Relaxed structures from a DFT study of SiH2I2 adsorbed on Si-terminated C54-TiSi2(111) precovered with 8.8 Si per nm²

They can include metastable forms and reference structures, such as a clean host or a free molecule. Learned potentials proposed many of the starting structures, and made any amorphous part.

A slab (H2I2Si61Ti24), relaxed in rev-vdW-DF2 with the first 30 atoms held:
89
Lattice="11.8869 0 0 -3.2621 11.4608 0 0 0 27.5" pbc="T T F"
Si 0.07 2.651 6
Si 6.014 2.651 6
Si 2.945 6.471 6
Si 8.889 6.471 6
Si -0.123 10.292 6
Si 5.82 10.292 6
Si 3.042 1.896 6.934
Si 8.986 1.896 6.934
Si -0.026 5.716 6.934
Si 5.917 5.716 6.934
Si 2.849 9.536 6.934
Si 8.792 9.536 6.934
Ti 5.072 0.384 7.256
Ti 11.016 0.384 7.256
Ti 2.004 4.204 7.256
Ti 7.947 4.204 7.256
Ti -1.065 8.024 7.256
Ti 4.879 8.024 7.256
Ti -0.968 3.448 8.19
Ti 4.975 3.448 8.19
Ti 1.907 7.269 8.19
Ti 7.85 7.269 8.19
Ti -1.162 11.089 8.19
Ti 4.782 11.089 8.19
Si 1.062 1.936 8.512
Si 7.005 1.936 8.512
Si 3.937 5.757 8.512
Si 9.88 5.757 8.512
Si 0.868 9.577 8.512
Si 6.812 9.577 8.512
Si 4.016 1.184 9.428
Si 9.959 1.185 9.428
Si 0.947 5.003 9.428
Si 6.891 5.003 9.429
Si -2.121 8.823 9.428
Si 3.822 8.825 9.427
Si 2.915 3.442 9.703
Si 8.858 3.442 9.703
Si -0.154 7.262 9.702
Si 5.788 7.261 9.701
Si 2.721 11.083 9.702
Si 8.665 11.081 9.701
Si -0.039 2.656 10.68
Si 5.904 2.653 10.687
Si 2.835 6.474 10.684
Si 8.78 6.476 10.684
Si -0.234 10.294 10.685
Si 5.71 10.295 10.682
Ti 2.023 1.159 10.988
Ti 7.968 1.159 10.994
Ti -1.046 4.98 10.991
Ti 4.899 4.979 10.994
Ti 1.828 8.799 10.99
Ti 7.773 8.8 10.989
Ti 4.932 0.384 11.933
Ti 10.879 0.386 11.928
Ti 1.862 4.205 11.934
Ti 7.807 4.207 11.933
Ti -1.206 8.025 11.933
Ti 4.738 8.027 11.931
Si 3.923 2.741 12.176
Si 9.869 2.744 12.169
Si 0.854 6.561 12.174
Si 6.799 6.565 12.166
Si -2.214 10.382 12.175
Si 3.729 10.383 12.168
Si 0.956 1.893 13.196
Si 6.902 1.895 13.204
Si 3.83 5.712 13.201
Si 9.773 5.714 13.205
Si 0.762 9.535 13.202
Si 6.708 9.54 13.201
Si 2.865 0.424 13.566
Si 8.817 0.426 13.567
Si -0.209 4.239 13.571
Si 5.742 4.245 13.572
Si 2.669 8.058 13.566
Si 8.614 8.069 13.565
Si 10.746 1.961 14.336
Si 1.733 5.781 14.345
Si 7.67 5.793 14.339
Si -1.335 9.605 14.349
Si 4.604 9.595 14.33
Si 4.803 1.964 14.35
H 6.971 0.171 16.557
I 8.087 3.194 16.988
I 6.794 11.088 17.414
Si 7.895 0.8 17.54
H 7.402 0.689 18.936

A slab (H2I2Si61Ti24), relaxed in rev-vdW-DF2 with the first 30 atoms held:
89
Lattice="11.8869 0 0 -3.2621 11.4608 0 0 0 27.5" pbc="T T F"
Si 0.07 2.651 6
Si 6.014 2.651 6
Si 2.945 6.471 6
Si 8.889 6.471 6
Si -0.123 10.292 6
Si 5.82 10.292 6
Si 3.042 1.896 6.934
Si 8.986 1.896 6.934
Si -0.026 5.716 6.934
Si 5.917 5.716 6.934
Si 2.849 9.536 6.934
Si 8.792 9.536 6.934
Ti 5.072 0.384 7.256
Ti 11.016 0.384 7.256
Ti 2.004 4.204 7.256
Ti 7.947 4.204 7.256
Ti -1.065 8.024 7.256
Ti 4.879 8.024 7.256
Ti -0.968 3.448 8.19
Ti 4.975 3.448 8.19
Ti 1.907 7.269 8.19
Ti 7.85 7.269 8.19
Ti -1.162 11.089 8.19
Ti 4.782 11.089 8.19
Si 1.062 1.936 8.512
Si 7.005 1.936 8.512
Si 3.937 5.757 8.512
Si 9.88 5.757 8.512
Si 0.868 9.577 8.512
Si 6.812 9.577 8.512
Si 4.014 1.184 9.427
Si 9.962 1.183 9.428
Si 0.949 5.004 9.428
Si 6.891 5.004 9.427
Si -2.122 8.823 9.428
Si 3.821 8.826 9.427
Si 2.914 3.442 9.703
Si 8.858 3.44 9.7
Si -0.153 7.262 9.702
Si 5.789 7.262 9.702
Si 2.719 11.084 9.699
Si 8.666 11.082 9.705
Si -0.037 2.655 10.686
Si 5.902 2.653 10.682
Si 2.835 6.476 10.686
Si 8.777 6.473 10.681
Si -0.237 10.293 10.685
Si 5.714 10.297 10.681
Ti 2.023 1.159 10.995
Ti 7.968 1.16 10.989
Ti -1.044 4.98 10.987
Ti 4.898 4.978 10.991
Ti 1.829 8.801 10.992
Ti 7.773 8.799 10.993
Ti 4.929 0.385 11.933
Ti 10.875 0.384 11.935
Ti 1.866 4.207 11.935
Ti 7.808 4.204 11.927
Ti -1.208 8.023 11.93
Ti 4.74 8.028 11.932
Si 3.924 2.742 12.174
Si 9.867 2.743 12.169
Si 0.854 6.564 12.177
Si 6.797 6.561 12.174
Si -2.216 10.38 12.184
Si 3.733 10.388 12.152
Si 0.957 1.893 13.206
Si 6.898 1.897 13.198
Si 3.838 5.719 13.203
Si 9.777 5.715 13.195
Si 0.757 9.531 13.197
Si 6.706 9.535 13.209
Si 2.864 0.419 13.573
Si 8.807 0.427 13.567
Si -0.203 4.247 13.564
Si 5.745 4.243 13.569
Si 2.674 8.067 13.571
Si 8.613 8.06 13.566
Si 4.801 1.963 14.344
Si 10.742 1.972 14.341
Si 1.739 5.787 14.349
Si 7.68 5.769 14.337
Si 4.588 9.614 14.319
Si -1.333 9.598 14.357
H 8.597 7.709 16.842
I 7.518 10.772 17.008
I 5.401 7.27 17.173
Si 7.542 8.392 17.638
H 7.789 8.304 19.1

A slab (H2I2Si61Ti24), relaxed in rev-vdW-DF2 with the first 30 atoms held:
89
Lattice="11.8869 0 0 -3.2621 11.4608 0 0 0 27.5" pbc="T T F"
Si 0.07 2.651 6
Si 6.014 2.651 6
Si 2.945 6.471 6
Si 8.889 6.471 6
Si -0.123 10.292 6
Si 5.82 10.292 6
Si 3.042 1.896 6.934
Si 8.986 1.896 6.934
Si -0.026 5.716 6.934
Si 5.917 5.716 6.934
Si 2.849 9.536 6.934
Si 8.792 9.536 6.934
Ti 5.072 0.384 7.256
Ti 11.016 0.384 7.256
Ti 2.004 4.204 7.256
Ti 7.947 4.204 7.256
Ti -1.065 8.024 7.256
Ti 4.879 8.024 7.256
Ti -0.968 3.448 8.19
Ti 4.975 3.448 8.19
Ti 1.907 7.269 8.19
Ti 7.85 7.269 8.19
Ti -1.162 11.089 8.19
Ti 4.782 11.089 8.19
Si 1.062 1.936 8.512
Si 7.005 1.936 8.512
Si 3.937 5.757 8.512
Si 9.88 5.757 8.512
Si 0.868 9.577 8.512
Si 6.812 9.577 8.512
Si 4.017 1.183 9.428
Si 9.959 1.184 9.427
Si 0.948 5.004 9.427
Si 6.891 5.003 9.428
Si -2.121 8.824 9.428
Si 3.822 8.823 9.428
Si 2.915 3.441 9.701
Si 8.858 3.441 9.702
Si -0.153 7.262 9.703
Si 5.79 7.262 9.703
Si 2.721 11.082 9.703
Si 8.663 11.082 9.701
Si -0.04 2.654 10.683
Si 5.904 2.655 10.684
Si 2.834 6.475 10.683
Si 8.778 6.474 10.685
Si -0.233 10.296 10.685
Si 5.709 10.295 10.685
Ti 2.024 1.161 10.991
Ti 7.967 1.16 10.991
Ti -1.045 4.979 10.987
Ti 4.899 4.981 10.992
Ti 1.829 8.8 10.991
Ti 7.773 8.8 10.992
Ti 4.933 0.385 11.933
Ti 10.874 0.386 11.931
Ti 1.865 4.205 11.928
Ti 7.806 4.205 11.932
Ti -1.206 8.028 11.93
Ti 4.737 8.025 11.932
Si 3.926 2.743 12.173
Si 9.867 2.743 12.173
Si 0.853 6.561 12.174
Si 6.799 6.563 12.179
Si -2.215 10.385 12.167
Si 3.729 10.381 12.175
Si 0.953 1.893 13.2
Si 6.899 1.894 13.202
Si 3.833 5.714 13.203
Si 9.778 5.712 13.197
Si 0.762 9.531 13.205
Si 6.701 9.535 13.201
Si 2.868 0.429 13.568
Si 8.809 0.423 13.569
Si -0.199 4.241 13.567
Si 5.742 4.245 13.571
Si 2.671 8.062 13.57
Si 8.612 8.066 13.561
Si 4.802 1.963 14.346
Si 10.743 1.964 14.346
Si 1.737 5.774 14.341
Si -1.343 9.62 14.337
Si 4.604 9.603 14.349
Si 7.685 5.782 14.352
H -0.926 6.949 15.485
Si -0.917 6.975 16.975
H -2.149 7.591 17.532
I -0.792 4.639 17.721
I 1.023 8.299 17.69

A slab (H2I2Si61Ti24), relaxed in rev-vdW-DF2 with the first 30 atoms held:
89
Lattice="11.8869 0 0 -3.2621 11.4608 0 0 0 27.5" pbc="T T F"
Si 0.07 2.651 6
Si 6.014 2.651 6
Si 2.945 6.471 6
Si 8.889 6.471 6
Si -0.123 10.292 6
Si 5.82 10.292 6
Si 3.042 1.896 6.934
Si 8.986 1.896 6.934
Si -0.026 5.716 6.934
Si 5.917 5.716 6.934
Si 2.849 9.536 6.934
Si 8.792 9.536 6.934
Ti 5.072 0.384 7.256
Ti 11.016 0.384 7.256
Ti 2.004 4.204 7.256
Ti 7.947 4.204 7.256
Ti -1.065 8.024 7.256
Ti 4.879 8.024 7.256
Ti -0.968 3.448 8.19
Ti 4.975 3.448 8.19
Ti 1.907 7.269 8.19
Ti 7.85 7.269 8.19
Ti -1.162 11.089 8.19
Ti 4.782 11.089 8.19
Si 1.062 1.936 8.512
Si 7.005 1.936 8.512
Si 3.937 5.757 8.512
Si 9.88 5.757 8.512
Si 0.868 9.577 8.512
Si 6.812 9.577 8.512
Si 4.016 1.184 9.427
Si 9.96 1.183 9.428
Si 0.948 5.004 9.429
Si 6.891 5.003 9.428
Si -2.122 8.824 9.428
Si 3.823 8.824 9.428
Si 2.915 3.442 9.703
Si 8.858 3.442 9.703
Si -0.155 7.262 9.701
Si 5.79 7.261 9.703
Si 2.722 11.082 9.701
Si 8.664 11.082 9.702
Si -0.041 2.654 10.685
Si 5.903 2.654 10.683
Si 2.836 6.476 10.685
Si 8.777 6.474 10.685
Si -0.234 10.294 10.683
Si 5.71 10.295 10.684
Ti 2.024 1.159 10.988
Ti 7.967 1.161 10.992
Ti -1.046 4.98 10.992
Ti 4.898 4.98 10.991
Ti 1.83 8.802 10.991
Ti 7.773 8.8 10.992
Ti 4.934 0.384 11.929
Ti 10.875 0.384 11.932
Ti 1.863 4.207 11.931
Ti 7.806 4.205 11.932
Ti -1.206 8.026 11.931
Ti 4.739 8.025 11.933
Si 3.921 2.741 12.174
Si 9.868 2.743 12.179
Si 0.854 6.565 12.168
Si 6.798 6.561 12.175
Si -2.214 10.383 12.174
Si 3.732 10.383 12.173
Si 0.959 1.892 13.197
Si 6.901 1.894 13.203
Si 3.831 5.71 13.205
Si 9.769 5.714 13.201
Si 0.759 9.534 13.201
Si 6.705 9.534 13.202
Si 2.87 0.421 13.567
Si 8.811 0.424 13.571
Si -0.206 4.245 13.562
Si 5.74 4.242 13.569
Si 2.674 8.069 13.569
Si 8.616 8.064 13.569
Si 4.805 1.954 14.341
Si 1.726 5.8 14.338
Si 7.673 5.783 14.349
Si -1.337 9.605 14.347
Si 4.608 9.604 14.346
Si 10.753 1.962 14.352
H 2.132 3.131 15.507
Si 2.165 3.148 16.996
H 0.938 3.753 17.578
I 2.316 0.809 17.727
I 4.107 4.482 17.688
